Simulation summary

- Pt5AgSe (P4/mmm): WC+SOC density of states within about 0.2 eV of the Fermi level 0.614 states/eV per atom
- CdSc<sub>2</sub>Zr (P4/mmm, no. 123): GGA-PBEsol density of states within about 0.2 eV of the Fermi level 1.058 states/eV per atom
- MnFe2Si (Fm-3m), +3% biaxial strain in the (001) plane: LDA density of states within about 0.2 eV of the Fermi level 0.784 states/eV per atom, mean Fermi velocity 1.526 10⁵ m/s, spin polarisation near the Fermi level 88.00 %, largest spin moment on one atom 2.252 μB, energy relative to the unstrained cell 10.65 meV/atom, mean in-plane stress, positive in tension 7.983 GPa
- Cr<sub>2</sub>CoGe (P4/mmm, no. 123): HSE03 density of states within about 0.2 eV of the Fermi level 0.644 states/eV per atom, mean Fermi velocity 3.138 10⁵ m/s
- MgCoCuZn (Pmmm, no. 47), on the lattice of MgRhCuZn: r²SCAN density of states within about 0.2 eV of the Fermi level 0.274 states/eV per atom, mean Fermi velocity 7.393 10⁵ m/s, spin polarisation near the Fermi level 8.91 %, largest spin moment on one atom 1.770 μB
- CeCoSi (P4/nmm, no. 129): LDA density of states within about 0.2 eV of the Fermi level 2.343 states/eV per atom, spin polarisation near the Fermi level 54.22 %, largest spin moment on one atom 0.475 μB
- V<sub>2</sub>MoTe<sub>6</sub> (C2/m, no. 12), -0.75% uniaxial strain along [100]: r²SCAN+D3(BJ) (remark: doubtful) density of states within about 0.2 eV of the Fermi level 0.348 states/eV per atom
- EuNiSn<sub>3</sub> (I4mm, no. 107), +1.6% biaxial strain in the (001) plane, other dimensions held: GGA-PBEsol density of states within about 0.2 eV of the Fermi level 0.663 states/eV per atom, spin polarisation near the Fermi level 45.35 %, largest spin moment on one atom 6.572 μB, energy relative to the unstrained cell 5.455 meV/atom, mean in-plane stress, positive in tension 2.404 GPa